DFT results

r2SCAN meta-GGA gives HgAgCs2F6 [P42/mnm] a degree of spin polarisation of a current flowing in the best direction of 0.0 %, a maximum altermagnetic splitting ΔE_max of 0.00 eV, a mean altermagnetic band splitting of 0.000 eV and an energy of the lowest non-altermagnetic order relative to the lowest altermagnetic order of -5.0 meV per magnetic atom. r²SCAN+rVV10 gives MnAgF4 [P21/c] a degree of spin polarisation of a current flowing in the best direction of 0.0 %, a maximum altermagnetic splitting ΔE_max of 0.00 eV, a mean altermagnetic band splitting of 0.000 eV and an energy of the lowest non-altermagnetic order relative to the lowest altermagnetic order of -15.6 meV per magnetic atom. r²SCAN+U predicts that Cr2VF6 [P21/c] has a degree of spin polarisation of a current flowing in the best direction of 0.0 %, a maximum altermagnetic splitting ΔE_max of 0.00 eV, a mean altermagnetic band splitting of 0.000 eV and an energy of the lowest non-altermagnetic order relative to the lowest altermagnetic order of -3.6 meV per magnetic atom. r²SCAN+U predicts that PtNi2Mg4O8 [Pmmm] has a degree of spin polarisation of a current flowing in the best direction of 0.0 %, a maximum altermagnetic splitting ΔE_max of 0.00 eV and a mean altermagnetic band splitting of 0.000 eV. r²SCAN+rVV10 predicts that RbScCl3 [Imma] has a degree of spin polarisation of a current flowing in the best direction of 0.0 %, a maximum altermagnetic splitting ΔE_max of 0.00 eV and a mean altermagnetic band splitting of 0.000 eV. r2SCAN meta-GGA gives Ti2Cu2La2Ba2O11 [P4/mmm] a degree of spin polarisation of a current flowing in the best direction of 0.0 %, a maximum altermagnetic splitting ΔE_max of 0.00 eV and a mean altermagnetic band splitting of 0.000 eV. r²SCAN+U+rVV10 predicts that Ni2GeCl6 [Pnnm] has a degree of spin polarisation of a current flowing in the best direction of 0.0 %, a maximum altermagnetic splitting ΔE_max of 0.00 eV, a mean altermagnetic band splitting of 0.000 eV and an energy of the lowest non-altermagnetic order relative to the lowest altermagnetic order of -0.4 meV per magnetic atom. r2SCAN meta-GGA gives Ba2GdCu3O6 [P4/mmm] a degree of spin polarisation of a current flowing in the best direction of 0.0 %, a maximum altermagnetic splitting ΔE_max of 0.00 eV and a mean altermagnetic band splitting of 0.000 eV. r²SCAN+U predicts that cubic MnK2F6 has a degree of spin polarisation of a current flowing in the best direction of 0.0 %, a maximum altermagnetic splitting ΔE_max of 0.00 eV and a mean altermagnetic band splitting of 0.000 eV. r²SCAN+U predicts that NiNaBO3 [C2/c] has a degree of spin polarisation of a current flowing in the best direction of 0.0 %, a maximum altermagnetic splitting ΔE_max of 0.00 eV, a mean altermagnetic band splitting of 0.000 eV and an energy of the lowest non-altermagnetic order relative to the lowest altermagnetic order of -11.1 meV per magnetic atom. r2SCAN meta-GGA gives WCuBa2O6 [C2/c] a degree of spin polarisation of a current flowing in the best direction of 0.0 %, a maximum altermagnetic splitting ΔE_max of 0.00 eV, a mean altermagnetic band splitting of 0.000 eV and an energy of the lowest non-altermagnetic order relative to the lowest altermagnetic order of -0.5 meV per magnetic atom. r²SCAN+rVV10 predicts that CoK5O2Se [P4/mmm] has a degree of spin polarisation of a current flowing in the best direction of 0.0 %, a maximum altermagnetic splitting ΔE_max of 0.00 eV and a mean altermagnetic band splitting of 0.000 eV.